Computed values

HSE06+BSE gives C10H18Br2N4S2Sn in P-1, #2 an optical gap (lowest bright exciton) of 3.449 eV and a RI at 589 nm (incl. excitons) of 2.065.